Calculated properties

Compound	System	Theory	Remark	Result
V_OH defect (one H inside an O vacancy) in amorphous SnO<sub>2</sub>	Fermi level at the conduction band minimum, against ½O2 and ½H2	HSE06 (relaxed in HSE06)	a learned potential made the glass; not checked against measurements; some of its traps are shallow in r2SCAN, and may ionise in a larger cell; at some sites another trap is over 1 eV lower	root-mean-square deviation of the formation energy from its site average, charge -1 0.86 eV
interstitial hydrogen in amorphous indium yttrium oxide (In:Y = 5:1)	Fermi level at the conduction band minimum, against ½H2	DD-PBE0	a learned potential made the glass; not checked against measurements; some of its traps are shallow in r2SCAN, and may ionise in a larger cell	root-mean-square deviation of the formation energy from its site average, charge -1 0.32 eV
oxygen vacancy in amorphous In–Sn–Zn–O (In:Sn:Zn = 1:1:1)	Fermi level at the conduction band minimum, against ½O2	HSE06 hybrid DFT	a learned potential made the glass; not checked against measurements; some of its traps are shallow in r2SCAN, and may ionise in a larger cell	root-mean-square deviation of the formation energy from its site average, charge 0 0.39 eV
an O vacancy in amorphous Sn-Zn oxide (Sn:Zn = 1:1)	Fermi level at the conduction band minimum, against ½O2	r2SCAN meta-GGA	a learned potential made the glass; not checked against measurements; some of its traps are shallow in r2SCAN, and may ionise in a larger cell	root-mean-square deviation of the formation energy from its site average, charge 0 0.51 eV
oxygen vacancy in amorphous indium–magnesium oxide (In:Mg atomic ratio 5:1)	Fermi level at the conduction band minimum, against ½O2	HSE06 (relaxed in HSE06)	a learned potential made the glass; not checked against measurements	root-mean-square deviation of the formation energy from its site average, charge +2 0.74 eV
H interstitial in amorphous In-Ga-Sn-O (In:Ga:Sn = 4:1:1)	Fermi level at the conduction band minimum, against ½H2	r2SCAN meta-GGA	a learned potential made the glass; not checked against measurements	root-mean-square deviation of the formation energy from its site average, charge +1 0.22 eV; std. dev. of ΔE<sub>f</sub> among defect sites (charge state -1, only hydride sites kept at -1) 0.39 eV